DD-PBE0 on HSE06 geometries predicts that an O vacancy defect adjacent to a Ge vacancy defect (v(O)–v(Ge)) in rutile GeO2 (charge -1, spin 1/2, about Cs symmetry, nucleus: Ge with 6 O at 1.74 to 1.96 Å, 1.91 Å from the atom with the most spin) has a quadrupole coupling eQVzz/h of ⁷³Ge of 36.2 MHz and a net spin on the atom (in its Voronoi cell) of -0.008 electrons.
r2SCAN on HSE06 geometries gives N-site Ge (Ge(N)) in beta-Si3N4 in P6_3/m, No. 176 (charge 0, spin 1/2, on the N site with 3 Si at a mean 1.73 Å, about C3h symmetry, nucleus: Ge with 3 Si at 2.14 Å, part of the defect and with the most spin) (remark: this charge is never the stable one) a quadrupole coupling eQVzz/h of ⁷³Ge of -105 MHz and a net spin on the atom (in its Voronoi cell) of 0.542 electrons.
DD-PBE0 on HSE06 geometries predicts that an Al vacancy defect adjacent to Al-site Ge (v(Al)–Ge(Al)) in sapphire (Al2O3) (charge 0, spin 1, about C1 symmetry, nucleus: Ge with 6 O at 1.84 to 1.95 Å, part of the defect, 3.81 Å from the atom with the most spin) (remark: the ground state is unsure) has a quadrupole coupling eQVzz/h of ⁷³Ge of -8.24 MHz and a net spin on the atom (in its Voronoi cell) of 0.000 electrons.
PBEsol on HSE06 geometries gives Ge on Si's site next to a vacancy of O in α-quartz SiO2 in P3221 (charge -1, spin 1/2, about C1 symmetry, nucleus: Ge with 3 O at 1.84 to 1.87 Å and 1 Si at 2.62 Å, part of the defect and with the most spin) (remark: a lower, rearranged state exists) a quadrupole coupling eQVzz/h of ⁷³Ge of 48.4 MHz and a net spin on the atom (in its Voronoi cell) of 0.324 electrons.
HSE06 predicts that a Ga vacancy defect adjacent to Ga-site Ge (v(Ga)–Ge(Ga)) in GaN (charge 0, spin 1, about C1 symmetry, nucleus: Ge with 4 N at 1.79 to 1.91 Å, part of the defect, 5.12 Å from the atom with the most spin) has a quadrupole coupling eQVzz/h of ⁷³Ge of 37.7 MHz, a field-gradient asymmetry η of 0.19 and a net spin on the atom (in its Voronoi cell) of 0.000 electrons.